substitutional nitrogen (N_O) with additional hydrogen near the a-Al<sub>2</sub>O<sub>3</sub>/a-InGaZnO<sub>4</sub> heterointerface, 6.6 angstroms inside the InGaZnO<sub>4</sub> (amorphous) from interface 2 | HISS (remark: one site in one model; shallow levels aren't counted; the passivant doesn't stay bonded at the defect; includes a wider rearrangement of the stack; a more oxidized form may be more stable; its depth differs with its charge) | stable charge with the Fermi level at the VBM of amorphous InGaZnO4 6 e | stable charge with the Fermi level at the CBM of amorphous InGaZnO4 0.00 e